{"formula": "formation of GeH3(ONH2) and SiH4 from NH2OH and SiH3(GeH3) in aqueous solution", "case": "1 M undissociated species in pure water, implicit solvent only", "xc": "ωB97M-V/SMD//B3LYP-D4", "remark": "checked against only a few measurements", "reaction Gibbs energy Δ_rG at 25 °C [kJ mol⁻¹]": -3.6, "electronic reaction energy ΔE [kJ mol⁻¹]": 1.9}
{"formula": "the aqueous reaction H2O + In(OH)2(NHInCl2(H2O))(H2O) → In(OH)2(NH2)(H2O) + InCl2(OH)(H2O)", "case": "undissociated molecules at 1 mol/L in pure water, no explicit solvent", "xc": "LC-ωPBE-D3(BJ)/SMD//B3LYP-D4", "remark": "checked against only a few measurements", "reaction Gibbs energy Δ_rG at 25 °C [kJ mol⁻¹]": 14.0}
{"formula": "formation of SHBr and ZnBr(OH)(H2O)2 from Br2 and Zn(OH)(SH)(H2O)2 in aqueous solution", "case": "1 M undissociated species in pure water, implicit solvent only", "xc": "ωB97M-V/C-PCM//B3LYP-D4", "remark": "checked against only a few measurements", "reaction Gibbs energy Δ_rG at 25 °C [kJ mol⁻¹]": -99.3}
{"formula": "formation of NH3 and Al(OH)3(H2O) from H2O and Al(OH)2(NH2)(H2O) in aqueous solution", "case": "1 M undissociated species in pure water, implicit solvent only", "xc": "ωB97M-V/C-PCM//B3LYP-D4", "remark": "checked against only a few measurements", "reaction Gibbs energy Δ_rG at 25 °C [kJ mol⁻¹]": 25.1}
{"formula": "formation of GeH3(ONH2) and H2 from NH2OH and GeH4 in aqueous solution", "case": "1 M undissociated species in pure water, implicit solvent only", "xc": "PBE0-D3(BJ)/SMD//B3LYP-D4", "remark": "checked against only a few measurements", "reaction Gibbs energy Δ_rG at 25 °C [kJ mol⁻¹]": 15.7}
{"formula": "conversion of HF + Si(OH)3(Si(GeH3)3) to SiF(OH)3 + SiH(GeH3)3 in water", "case": "1 M undissociated species in pure water, implicit solvent only", "xc": "LC-ωPBE-D3(BJ)/SMD//B3LYP-D4", "remark": "checked against only a few measurements; the continuum hydrates HF too weakly", "reaction Gibbs energy Δ_rG at 25 °C [kJ mol⁻¹]": -131.8}
{"formula": "formation of SiF(OH)3 and GeH4 from H2O and SiF(OH)2(GeH3) in aqueous solution", "case": "1 M undissociated species in pure water, implicit solvent only", "xc": "ωB97M-V/C-PCM//B3LYP-D4", "remark": "checked against only a few measurements", "reaction Gibbs energy Δ_rG at 25 °C [kJ mol⁻¹]": -115.2}
{"formula": "transformation of Hf(OH)3(OHfF2(OH)) into P(O)(OH)2(OHfF2(OH)) by aqueous H3PO4 with Hf(OH)4 as the by-product", "case": "1 M undissociated species in pure water, implicit solvent only", "xc": "ωB97M-V/SMD//B3LYP-D4", "remark": "checked against only a few measurements", "reaction Gibbs energy Δ_rG at 25 °C [kJ mol⁻¹]": -11.1, "electronic reaction energy ΔE [kJ mol⁻¹]": 1.8}
{"formula": "the aqueous reaction Si(OH)2(NH2)(OSiH3) + H2O2 → Si(OH)2(NH2)(OOH) + SiH3(OH)", "case": "undissociated molecules at 1 mol/L in pure water, no explicit solvent", "xc": "ωB97M-V/C-PCM//B3LYP-D4", "remark": "checked against only a few measurements", "reaction Gibbs energy Δ_rG at 25 °C [kJ mol⁻¹]": 26.2}
{"formula": "the aqueous reaction SiH(CH3)2(OSiH3) + HF → SiHF(CH3)2 + SiH3(OH)", "case": "undissociated molecules at 1 mol/L in pure water, no explicit solvent", "xc": "ωB97M-V/SMD//B3LYP-D4", "remark": "checked against only a few measurements; the continuum hydrates HF too weakly", "reaction Gibbs energy Δ_rG at 25 °C [kJ mol⁻¹]": -33.8, "electronic reaction energy ΔE [kJ mol⁻¹]": -29.7}
{"formula": "formation of SiH2(OH)(NH2) and SiH4 from SiH2(NH2)(SiH3) and H2O in aqueous solution", "case": "1 M undissociated species in pure water, implicit solvent only", "xc": "LC-ωPBE-D3(BJ)/SMD//B3LYP-D4", "remark": "checked against only a few measurements", "reaction Gibbs energy Δ_rG at 25 °C [kJ mol⁻¹]": -102.4}
{"formula": "formation of SiH2F(GeH3) and H2O from HF and SiH2(OH)(GeH3) in aqueous solution", "case": "1 M undissociated species in pure water, implicit solvent only", "xc": "LC-ωPBE-D3(BJ)/SMD//B3LYP-D4", "remark": "checked against only a few measurements; the continuum hydrates HF too weakly", "reaction Gibbs energy Δ_rG at 25 °C [kJ mol⁻¹]": -30.7}